Relaxed structures from a DFT study of these cases:
- an O vacancy with added H near the interface of amorphous HfO2 on amorphous Al2O3
- an O vacancy near the interface of amorphous HfO2 on amorphous Al2O3

They can include metastable forms and reference structures, such as a clean host or a free molecule. Learned potentials proposed many of the starting structures, and made any amorphous part.

A periodic cell (Al52HHf40O157, charge -1), relaxed in r2SCAN:
250
Lattice="11 0 0 0 11 0 0 0 23.3476" pbc="T T T"
Al 3.287 7.17 0.044
O 0.751 4.516 0.185
Hf 0.04 6.552 0.256
Hf 1.179 9.51 0.337
Hf 4.721 2.292 0.443
O 2.421 0.176 0.54
O 9.66 3.083 0.557
O 3.736 5.471 0.571
O 7.089 7.256 0.645
Hf 8.173 1.829 0.798
Hf 4.511 9.991 0.985
Hf 8.053 8.941 1.096
O 1.725 7.614 1.195
O 10.022 8.208 1.163
O 4.414 7.839 1.342
O 8.587 10.969 1.47
O 7.491 4.988 1.601
O 1.001 1.944 1.706
Hf 5.377 5.828 1.836
O 6.306 9.82 1.828
O 4.413 1.147 2.017
O 5.083 3.761 1.956
O 10.191 5.639 2.038
Hf 0.077 3.773 2.174
O 0.856 9.881 2.349
O 7.064 1.763 2.606
O 3.423 9.935 2.666
Hf 2.359 0.731 2.769
O 1.653 4.42 3.059
Hf 2.895 7.992 3.079
Hf 10.665 8.35 3.141
O 8.444 9.04 3.177
Hf 8.441 5.264 3.344
O 3.915 6.283 3.33
Hf 7.386 10.898 3.378
O 6.595 6.46 3.503
O 9.552 3.482 3.557
Hf 5.299 2.633 3.659
O 1.172 7.196 3.721
O 3.491 1.832 4.145
O 9.422 6.97 4.182
O 7.09 3.959 4.346
O 8.977 0.559 4.484
O 1.272 0.859 4.454
O 4.518 4.226 4.61
Hf 2.622 5.159 4.611
Hf 7.468 7.931 4.734
O 6.361 9.748 4.732
O 3.217 8.515 4.969
O 10.77 9.163 4.978
O 6.463 1.542 5.137
Hf 8.397 2.506 5.059
Hf 10.777 0.108 5.488
O 1.917 3.509 5.57
Hf 5.723 5.553 5.633
O 7.758 6.041 5.743
O 5.771 7.583 5.878
O 1.335 6.053 6.04
Hf 4.646 9.278 6.021
O 4.182 0.255 6.073
Hf 2.642 1.629 6.114
O 10.063 5.085 6.112
Hf 10.543 7.183 6.072
O 10.296 2.085 6.181
O 8.586 8.601 6.223
O 3.822 5.865 6.462
O 1.426 0.022 6.833
O 8.109 3.176 6.913
O 4.354 2.808 6.982
Hf 0.644 4.13 7.002
Hf 5.664 1.231 7.176
O 0.923 8.218 7.304
O 9.914 10.621 7.414
O 7.746 0.821 7.477
O 6.289 5.01 7.513
Hf 8.435 5.113 7.479
Hf 2.558 6.967 7.649
Hf 7.931 9.832 7.576
O 5.891 10.121 7.677
O 1.607 2.435 7.841
O 9.615 6.922 7.85
O 3.704 8.708 7.833
Hf 9.438 1.792 8.083
O 10.085 3.806 8.402
O 1.501 5.338 8.386
Hf 0.66 9.941 8.37
O 3.855 0.793 8.65
Hf 4.899 4.02 8.608
O 6.005 2.33 8.909
O 4.136 5.898 9.281
O 0.005 0.822 9.373
O 8.402 9.233 9.359
Hf 4.281 9.939 9.416
O 8.389 5.484 9.531
Hf 2.22 1.67 9.625
O 3.209 3.518 9.681
O 2.13 10.351 9.755
O 2.241 7.33 9.878
Hf 9.45 7.331 9.861
O 0.003 8.688 9.917
O 8.87 2.186 9.981
O 5.795 8.472 9.979
Hf 2.199 5.246 10.268
O 5.858 10.954 10.405
Hf 9.643 4.046 10.499
O 0.823 3.783 10.558
O 5.685 3.99 10.719
Hf 4.55 7.145 10.837
Hf 5.62 1.896 10.892
O 10.567 6.051 10.989
Hf 7.251 9.611 11.051
O 3.647 8.958 11.226
Hf 10.196 0.844 11.303
O 3.738 1.506 11.265
Hf 1.529 8.897 11.359
O 8.418 7.887 11.499
O 1.305 1.451 11.593
O 8.243 0.278 11.743
Al 6.646 4.809 11.892
O 6.191 6.528 11.933
O 8.357 4.463 11.999
O 3.187 5.981 11.954
O 10.192 2.695 12.097
O 10.985 10.11 12.099
Al 0.891 3.182 12.24
O 6.449 2.023 12.721
Al 2.752 1.219 12.752
Al 10.735 6.262 12.766
O 1.101 7.447 12.816
Al 7.496 7.349 12.964
O 6.833 9.116 12.971
O 0.628 4.77 13.117
O 2.125 10.459 13.206
Al 8.096 1.298 13.335
O 2.249 2.919 13.38
O 6.617 4.58 13.646
O 9.063 6.334 13.581
Al 2.722 6.615 13.597
O 4.228 0.659 13.711
O 9.812 0.717 13.659
Al 0.328 10.653 13.88
Al 8.373 4.541 13.999
O 3.492 8.211 14
Al 5.62 1.541 14.273
O 8.621 2.796 14.265
O 4.35 5.915 14.293
Al 3.554 10.016 14.284
O 7.019 0.44 14.55
Al 1.508 4.087 14.719
O 6.745 7.344 14.684
Al 6.816 9.662 14.675
Al 5.373 4.636 14.834
O 0.843 1.188 14.88
Al 10.2 2.102 14.911
Al 4.874 7.523 14.992
O 1.988 5.825 15.064
O 10.813 9.597 15.207
O 5.214 2.918 15.346
O 5.148 9.479 15.287
O 10.81 3.79 15.364
O 8.209 9.127 15.636
O 2.997 10.774 15.797
O 8.4 5.174 15.873
Al 8.181 7.221 15.892
O 2.389 3.159 16.014
H 6.131 5.385 15.971
Al 2.139 1.321 16.073
O 9.612 1.168 16.297
O 9.955 7.048 16.272
Al 9.287 10.378 16.356
Al 10.219 5.139 16.53
Al 0.044 8.421 16.517
O 4.269 7.257 16.655
Al 2.356 6.255 16.808
Al 4.299 10.387 17.016
O 5.219 0.858 17.179
Al 5.462 2.569 17.21
O 7.256 2.882 17.214
O 1.628 7.918 17.164
Al 7.149 4.758 17.284
O 0.806 5.481 17.328
Al 8.446 1.65 17.502
O 7.229 7.091 17.452
O 10.327 9.68 17.635
O 7.956 10.956 17.59
O 2.372 1.513 17.788
Al 2.54 3.362 17.81
Al 5.519 7.608 17.849
O 3.239 5.135 17.901
O 5.473 9.363 17.988
O 9.828 4.336 18.072
O 2.941 10.092 18.244
Al 4.934 4.872 18.547
O 4.232 3.033 18.606
Al 2.099 8.668 18.696
Al 6.846 10.222 18.7
Al 0.255 4.977 19.011
O 7.721 5.138 19.009
O 9.061 2.018 19.086
O 1.281 3.535 19.054
O 5.279 6.595 19.249
Al 10.651 10.373 19.236
Al 2.611 0.513 19.314
Al 7.967 6.936 19.275
Al 8.861 3.832 19.523
O 7.545 8.811 19.497
O 0.77 0.653 19.602
O 9.659 7.027 19.571
O 0.677 9.013 19.696
O 1.076 6.252 19.986
O 3.032 7.911 19.96
O 6.661 0.416 20.08
Al 0.941 2.317 20.284
Al 3.895 3.16 20.445
O 5.328 4.427 20.355
O 9.379 10.744 20.375
Al 8.222 1.289 20.505
O 2.669 1.911 20.472
Al 10.987 7.581 20.475
O 10.303 4.121 20.59
O 3.769 10.623 20.564
O 7.816 3.06 20.823
Al 2.66 6.302 20.796
Al 5.685 6.094 21.03
O 7.25 6.946 21.05
O 2.954 4.53 21.169
Al 7.226 8.689 21.225
Al 3.964 8.878 21.161
Al 5.266 0.301 21.271
O 5.051 2.229 21.458
Al 6.373 3.502 21.636
O 5.649 9.359 21.577
O 4.291 6.976 21.758
O 0.464 2.395 22.008
Al 9.513 10.621 22.121
O 0.075 8.1 22.194
O 8.467 1.023 22.29
Al 10.368 3.856 22.389
O 8.364 9.3 22.444
O 6.35 5.098 22.475
O 1.921 6.357 22.453
O 9.438 5.538 22.737
O 3.099 8.975 22.8
Al 2.502 4.58 22.94
O 0.042 10.922 22.892
O 5.197 0.389 23.058
Al 1.395 1.583 23.317
O 6.642 2.735 23.296
O 2.847 2.826 23.285
Al 7.766 5.74 23.329

A periodic cell (Al52HHf40O157, charge -1), relaxed in r2SCAN:
250
Lattice="11 0 0 0 11 0 0 0 23.3476" pbc="T T T"
Al 7.8 5.759 0.02
Al 3.313 7.18 0.029
O 0.768 4.533 0.162
Hf 0.055 6.573 0.273
Hf 1.204 9.521 0.34
O 2.434 0.187 0.533
Hf 4.708 2.318 0.465
O 9.688 3.092 0.517
O 3.767 5.47 0.531
O 7.117 7.271 0.668
Hf 8.185 1.855 0.822
Hf 4.515 10.006 0.982
Hf 8.059 8.971 1.098
O 1.753 7.626 1.173
O 10.033 8.232 1.163
O 4.429 7.845 1.332
O 8.607 10.996 1.477
O 7.492 4.983 1.611
O 1.006 1.959 1.686
O 6.31 9.853 1.819
Hf 5.366 5.842 1.863
O 4.409 1.164 2.025
O 5.07 3.776 1.968
O 10.192 5.644 2.02
Hf 0.078 3.784 2.166
O 0.863 9.892 2.34
O 7.052 1.774 2.603
O 3.423 9.943 2.656
Hf 2.353 0.742 2.771
O 1.646 4.439 3.05
Hf 2.884 8.005 3.087
Hf 10.642 8.393 3.159
O 8.428 9.057 3.18
O 3.894 6.287 3.319
Hf 8.435 5.268 3.361
Hf 7.363 10.915 3.406
O 9.545 3.479 3.533
O 6.585 6.465 3.506
Hf 5.29 2.635 3.673
O 1.147 7.228 3.697
O 3.476 1.847 4.143
O 9.41 6.978 4.171
O 7.087 3.965 4.349
O 1.259 0.859 4.444
O 8.971 0.569 4.478
O 4.514 4.237 4.61
Hf 2.614 5.15 4.626
Hf 7.451 7.94 4.742
O 6.358 9.749 4.756
O 3.2 8.515 4.972
O 10.748 9.182 4.99
O 6.464 1.529 5.111
Hf 8.387 2.511 5.06
Hf 10.767 0.128 5.495
O 1.903 3.499 5.556
Hf 5.709 5.557 5.648
O 7.744 6.044 5.744
O 5.755 7.585 5.883
O 4.184 0.242 6.025
O 1.306 6.041 6.031
Hf 2.648 1.623 6.132
O 10.029 5.066 6.091
Hf 10.509 7.167 6.074
Hf 4.612 9.266 6.069
O 10.28 2.099 6.182
O 8.575 8.585 6.234
O 3.802 5.869 6.459
O 1.404 0.019 6.828
O 8.075 3.164 6.914
O 4.344 2.805 6.961
Hf 0.614 4.106 6.987
Hf 5.627 1.212 7.198
O 0.897 8.199 7.294
O 9.882 10.623 7.413
O 7.708 0.814 7.479
O 6.271 5.001 7.517
Hf 8.417 5.101 7.485
Hf 7.902 9.825 7.579
Hf 2.527 6.951 7.668
O 5.861 10.112 7.7
O 1.597 2.441 7.822
O 9.602 6.894 7.852
O 3.674 8.697 7.872
Hf 9.396 1.789 8.088
O 10.052 3.803 8.403
O 1.513 5.278 8.369
Hf 0.632 9.917 8.35
O 3.775 0.747 8.541
Hf 4.869 4.023 8.615
O 5.903 2.285 8.941
O 10.998 0.82 9.345
O 4.085 5.898 9.275
O 8.335 9.203 9.357
O 8.36 5.475 9.53
Hf 4.264 9.975 9.477
Hf 2.175 1.622 9.6
O 3.204 3.474 9.742
O 2.085 10.314 9.746
O 2.12 7.286 9.857
Hf 9.39 7.314 9.869
O 10.93 8.704 9.903
O 8.833 2.167 9.969
O 5.751 8.482 10.003
Hf 2.156 5.214 10.275
O 5.848 0 10.452
Hf 9.568 4.023 10.517
O 0.756 3.78 10.568
O 5.759 4.058 10.609
Hf 4.548 7.117 10.841
Hf 5.504 1.987 10.952
O 10.515 6.056 11.009
O 3.644 1.294 11.136
Hf 7.22 9.623 11.081
O 3.587 8.905 11.22
Hf 10.231 0.781 11.28
Hf 1.485 8.832 11.316
O 8.351 7.86 11.499
O 1.274 1.431 11.58
O 8.362 0.139 11.772
O 3.146 5.992 11.946
O 8.302 4.478 12.048
Al 6.56 4.745 11.986
O 6.132 6.491 11.986
O 10.122 2.646 12.079
O 0.03 10.084 12.128
Al 0.821 3.139 12.237
O 6.71 1.982 12.54
Al 2.78 1.174 12.709
Al 10.707 6.258 12.777
O 1.088 7.431 12.839
Al 7.46 7.318 12.976
O 6.794 9.076 13.008
O 0.592 4.749 13.117
Al 8.196 1.295 13.324
O 2.139 10.481 13.303
O 2.121 2.827 13.417
O 4.357 0.518 13.498
O 9.05 6.358 13.61
Al 2.696 6.612 13.599
O 9.881 0.724 13.705
O 6.579 4.604 13.79
Al 0.373 10.657 13.919
Al 5.617 1.63 14.014
Al 8.325 4.524 14.009
O 3.568 8.163 14.016
Al 4.903 4.106 14.144
O 8.667 2.802 14.307
O 4.285 5.763 14.32
Al 3.644 10.007 14.262
O 7.017 0.496 14.493
Al 1.486 4.093 14.689
O 6.732 7.247 14.723
Al 6.799 9.743 14.665
O 0.847 1.164 15.019
Al 10.235 2.101 14.961
Al 4.907 7.333 14.958
O 1.915 5.853 15.077
O 10.81 9.599 15.224
O 10.832 3.801 15.406
O 5.177 9.501 15.351
O 5.269 2.7 15.468
O 8.186 9.155 15.628
O 8.397 5.189 15.833
Al 8.203 7.251 15.843
O 3.196 10.931 15.755
Al 2.237 1.395 16.042
O 2.418 3.244 16.001
O 9.977 7.057 16.234
O 9.617 1.201 16.347
Al 9.287 10.396 16.376
Al 10.263 5.191 16.459
Al 0.056 8.433 16.517
O 4.34 7.154 16.633
Al 2.336 6.25 16.807
Al 4.374 10.31 16.984
Al 5.539 2.328 17.191
H 5.922 4.951 17.207
O 1.647 7.916 17.155
O 7.242 2.925 17.42
Al 7.659 4.747 17.42
O 0.766 5.501 17.369
O 7.349 7.066 17.465
O 5.405 0.647 17.597
Al 8.496 1.68 17.578
O 10.335 9.676 17.646
O 7.998 10.996 17.628
O 2.577 1.582 17.752
Al 2.583 3.414 17.79
Al 5.609 7.567 17.779
O 9.602 4.44 17.989
O 3.226 5.18 17.968
O 5.465 9.263 17.997
O 2.949 10.086 18.165
O 4.47 3.174 18.432
Al 4.928 4.972 18.569
Al 6.717 10.358 18.63
Al 2.125 8.673 18.683
O 1.199 3.533 18.958
Al 0.204 5.029 19.035
O 9.137 2.076 19.148
Al 2.713 0.517 19.233
O 7.647 5.168 19.174
O 5.343 6.603 19.207
Al 10.697 10.386 19.231
Al 7.985 7.045 19.3
O 0.871 0.651 19.518
O 7.546 8.922 19.457
Al 8.838 3.864 19.632
O 9.693 7.021 19.551
O 0.71 9.021 19.694
O 3.071 7.928 19.941
O 1.1 6.279 19.977
O 6.705 0.447 20.137
Al 1.018 2.3 20.209
O 2.769 1.986 20.308
O 5.35 4.465 20.333
Al 3.979 3.217 20.431
O 9.468 10.792 20.406
Al 8.272 1.287 20.542
Al 0.009 7.602 20.481
O 3.801 10.652 20.52
O 10.298 4.253 20.565
Al 2.685 6.327 20.782
O 7.853 3.057 20.891
Al 5.752 6.138 21.023
O 7.265 7.064 21.037
O 2.97 4.546 21.127
Al 3.989 8.902 21.146
Al 7.241 8.81 21.185
Al 5.284 0.334 21.283
O 5.082 2.269 21.449
O 5.652 9.41 21.596
Al 6.404 3.518 21.676
O 4.327 6.99 21.729
O 0.501 2.43 21.918
O 0.092 8.132 22.196
Al 9.554 10.648 22.155
O 8.494 1.036 22.321
Al 10.398 3.892 22.368
O 6.429 5.135 22.431
O 1.945 6.372 22.433
O 8.383 9.342 22.443
O 9.457 5.567 22.735
O 3.118 8.988 22.779
Al 2.514 4.589 22.911
O 0.092 10.985 22.899
O 5.174 0.427 23.058
O 2.843 2.827 23.241
Al 1.365 1.574 23.296
O 6.637 2.754 23.321

A periodic cell (Al52HHf40O157, charge +2, net moment 1 μB), relaxed in r2SCAN:
250
Lattice="11 0 0 0 11 0 0 0 23.3476" pbc="T T T"
Al 3.347 7.181 0.024
O 6.646 2.719 0.052
O 0.804 4.529 0.139
Al 7.936 5.721 0.193
Hf 0.118 6.571 0.262
Hf 1.229 9.522 0.358
Hf 4.698 2.259 0.452
O 9.702 3.098 0.495
O 3.802 5.456 0.498
O 2.445 0.189 0.557
O 7.24 7.257 0.723
Hf 8.227 1.837 0.846
Hf 4.55 9.987 1
O 1.811 7.617 1.145
O 10.142 8.292 1.133
Hf 8.137 8.972 1.069
O 4.471 7.832 1.328
O 8.672 10.997 1.502
O 1.001 1.955 1.678
O 7.523 4.93 1.719
O 6.373 9.847 1.769
Hf 5.379 5.79 1.866
O 4.443 1.131 2.033
O 5.059 3.746 1.962
O 10.216 5.675 2.02
Hf 0.075 3.789 2.158
O 0.929 9.866 2.369
O 7.107 1.769 2.659
O 3.471 9.935 2.681
Hf 2.347 0.718 2.764
O 1.657 4.41 3.031
Hf 2.916 7.996 3.07
Hf 10.679 8.339 3.159
O 8.457 9.027 3.162
O 3.909 6.269 3.313
Hf 7.391 10.883 3.364
Hf 8.445 5.252 3.46
O 6.569 6.454 3.53
O 9.553 3.472 3.556
Hf 5.279 2.628 3.675
O 1.194 7.171 3.664
O 3.461 1.836 4.136
O 9.43 6.977 4.2
O 1.234 0.88 4.441
O 7.067 3.957 4.383
O 8.941 0.545 4.518
O 4.482 4.223 4.612
Hf 2.574 5.173 4.597
Hf 7.439 7.942 4.724
O 6.345 9.754 4.72
O 3.183 8.492 4.975
O 10.776 9.168 4.977
Hf 8.361 2.492 5.063
O 6.417 1.556 5.176
Hf 10.744 0.117 5.475
O 1.862 3.53 5.57
Hf 5.677 5.571 5.611
O 7.729 6.038 5.728
O 5.752 7.604 5.89
O 1.262 6.062 6.025
Hf 4.607 9.286 6.011
O 4.137 0.267 6.07
Hf 2.594 1.645 6.085
O 9.99 5.067 6.112
Hf 10.456 7.18 6.094
O 10.251 2.102 6.212
O 8.571 8.592 6.219
O 3.767 5.887 6.436
O 1.383 0.036 6.834
O 8.048 3.165 6.923
O 4.285 2.823 7
Hf 0.573 4.127 6.998
Hf 5.608 1.249 7.177
O 0.848 8.211 7.311
O 9.85 10.633 7.384
O 7.679 0.832 7.53
O 6.218 5.006 7.498
Hf 8.355 5.097 7.487
Hf 7.871 9.847 7.546
Hf 2.498 6.966 7.602
O 5.829 10.124 7.679
O 1.548 2.441 7.839
O 3.644 8.702 7.823
O 9.523 6.887 7.865
Hf 9.362 1.828 8.099
Hf 0.567 9.946 8.319
O 1.458 5.348 8.375
O 9.995 3.843 8.451
O 3.81 0.791 8.639
Hf 4.829 4.033 8.604
O 5.936 2.365 8.934
O 4.077 5.89 9.304
O 8.332 9.284 9.343
O 10.91 0.833 9.363
Hf 4.236 9.935 9.382
Hf 2.177 1.634 9.574
O 8.252 5.469 9.559
O 3.117 3.5 9.702
O 2.054 10.354 9.717
Hf 9.333 7.369 9.831
O 2.189 7.32 9.932
O 10.917 8.694 9.886
O 8.78 2.232 10.031
O 5.719 8.447 9.992
Hf 2.149 5.23 10.246
O 5.803 10.962 10.385
Hf 9.447 4.122 10.548
O 0.618 3.946 10.565
O 5.576 3.987 10.81
Hf 4.449 7.167 10.849
Hf 5.548 1.903 10.89
Hf 7.173 9.624 11.03
O 10.307 6.135 11.085
O 3.669 1.457 11.25
O 3.585 8.987 11.216
Hf 10.134 0.882 11.271
Hf 1.473 8.958 11.257
O 8.162 7.833 11.383
O 1.204 1.513 11.554
O 8.236 0.229 11.775
O 3.095 5.967 12.02
Al 6.338 4.794 12.126
O 5.963 6.523 12.145
O 10.962 10.157 12.055
O 10.053 2.726 12.168
Al 0.732 3.255 12.165
O 8.131 4.609 12.279
Al 2.651 1.272 12.714
O 6.456 1.961 12.717
Al 10.533 6.437 12.811
O 0.959 7.573 12.819
Al 7.394 7.404 12.934
O 6.772 9.14 12.992
O 0.428 4.907 13.145
O 2.17 3.078 13.178
O 2.155 10.381 13.155
Al 8.074 1.163 13.37
Al 2.43 6.774 13.44
O 9.8 0.629 13.734
O 9.012 6.9 13.709
O 4.098 0.816 13.777
O 6.233 4.266 13.846
Al 0.352 10.593 13.819
O 3.594 8.033 13.963
Al 8.024 4.237 14.071
Al 3.592 9.982 14.24
Al 5.598 1.584 14.262
O 8.566 2.627 14.383
Al 1.46 4.162 14.475
O 6.943 0.42 14.602
O 0.975 1.187 14.707
O 4.596 5.398 14.665
O 6.686 7.279 14.711
Al 6.79 9.635 14.704
Al 10.257 2.019 14.874
O 2.095 5.851 14.949
Al 4.906 7.19 14.899
O 10.898 9.572 15.206
O 5.118 9.524 15.281
O 10.922 3.688 15.367
Al 8.391 7.198 15.547
O 8.468 5.13 15.608
O 8.257 9.102 15.585
O 5.131 2.583 15.723
O 2.528 3.225 15.651
Al 4.171 4.093 15.754
O 3.049 10.71 15.793
Al 2.308 1.305 15.878
O 10.137 6.948 16.188
Al 9.361 10.345 16.331
O 9.84 1.14 16.359
Al 10.388 5.12 16.368
Al 0.13 8.399 16.506
O 4.275 7.152 16.578
Al 2.517 6.268 16.7
Al 4.381 10.162 16.955
H 6.041 4.865 17.098
O 7.393 2.851 17.233
Al 7.795 4.739 17.246
O 1.688 7.824 17.182
O 3.45 4.781 17.29
O 0.996 5.246 17.253
Al 5.709 2.183 17.384
O 7.471 6.901 17.391
Al 8.638 1.636 17.518
Al 2.073 3.563 17.532
O 8.039 10.987 17.527
O 5.401 0.504 17.625
O 2.515 1.751 17.576
O 10.375 9.616 17.629
Al 5.645 7.394 17.711
O 9.61 4.53 17.89
O 5.571 9.115 17.891
O 2.986 10.082 18.165
Al 6.762 10.309 18.55
O 4.974 3.136 18.678
Al 2.169 8.657 18.695
Al 5.73 4.753 18.85
O 1.035 3.546 18.972
O 7.536 4.921 19.044
Al 2.775 0.567 19.147
O 9.149 2.073 19.123
Al 0.096 5.113 19.086
O 5.345 6.446 19.132
Al 8.095 7.121 19.179
Al 10.756 10.382 19.206
O 9.811 6.839 19.441
O 7.705 8.926 19.373
O 0.944 0.649 19.452
Al 8.819 3.786 19.634
O 0.733 8.994 19.671
O 1.207 6.28 19.882
O 3.15 7.931 19.927
O 6.753 0.419 20.067
O 2.844 2.052 20.152
Al 1.087 2.283 20.194
Al 4.098 3.229 20.391
O 9.531 10.813 20.378
Al 8.291 1.261 20.542
Al 0.072 7.56 20.453
O 3.831 10.689 20.489
O 10.218 4.325 20.559
O 5.482 4.507 20.608
Al 2.78 6.326 20.768
O 7.87 3.021 20.927
O 7.327 7.043 20.877
O 3.034 4.545 21.061
Al 7.315 8.804 21.109
Al 4.023 8.945 21.137
Al 5.33 0.343 21.248
Al 5.837 6.165 21.222
O 5.133 2.254 21.478
O 5.72 9.397 21.477
Al 6.476 3.52 21.812
O 4.386 7.017 21.751
O 0.52 2.441 21.872
O 0.105 8.081 22.147
Al 9.597 10.641 22.131
O 8.502 0.999 22.327
Al 10.415 3.907 22.356
O 1.992 6.363 22.389
O 8.437 9.314 22.39
O 6.567 5.172 22.585
O 9.513 5.571 22.752
O 3.157 9.001 22.77
Al 2.552 4.574 22.867
O 0.132 10.982 22.875
O 5.178 0.374 23.03
O 2.85 2.805 23.197
Al 1.366 1.574 23.291
